Calculated properties

PET-MAD-S 1.6 (machine-learned potential) predicts that neutral Pt on the Cu site (next to 3 Cu and 9 Pt) in trigonal Pt₂Cu in #156 (Pt-rich case, periodic cell with 36 atoms) has a defect formation enthalpy ΔHf of -0.23 eV.

PBEsol gives a neutral In-on-Ag antisite (site 2 of 5) in Ag14InSn in P4/mmm (32-atom cell, from the pure elements) (remark: doubtful) a defect formation enthalpy ΔHf of -0.19 eV.

PBEsol gives a neutral vacancy on the Ga sublattice (site 1 of 6) in rhombohedral InGa₆As₇ in #160 (42-atom simulation cell, with respect to the elemental phases) (remark: doubtful: it relaxed to a cell whose proportions differ from the given one's by over 8%) a defect formation enthalpy ΔHf of 3.04 eV.

HSE06 gives a neutral Al interstitial in NiAg2Al3 in P-6m2 (24-atom cell, from the pure elements) (remark: doubtful: it includes the strain energy of another functional's geometry) a defect formation enthalpy ΔHf of 1.69 eV.

LDA gives a neutral Br-on-Cl antisite in Sr3AsClBr2 in P4/mmm (28-atom cell, from the pure elements) (remark: doubtful: it includes the strain energy of another functional's geometry) a defect formation enthalpy ΔHf of 0.16 eV.

HSE06 predicts that neutral Sc on the Au site (4-fold site) in rhombohedral SrMg₂ScAu₄ in #166 (32-atom simulation cell, with respect to the elemental phases) (remark: doubtful: it includes the strain energy of another functional's geometry) has a defect formation enthalpy ΔHf of 2.06 eV.

SCAN+rVV10 predicts that neutral S on the Pt site (site 2 of 2) in monoclinic TiSnPt₂S₈ in #10 (24-atom simulation cell, with respect to the elemental phases) (remark: doubtful: it includes the strain energy of another functional's geometry) has a defect formation enthalpy ΔHf of 3.14 eV.

r2SCAN+D3(BJ) predicts that a neutral vacancy on the Pt sublattice in trigonal LaPtSbO₆ in #149 (54-atom simulation cell, with respect to the elemental phases) has a defect formation enthalpy ΔHf of 6.98 eV.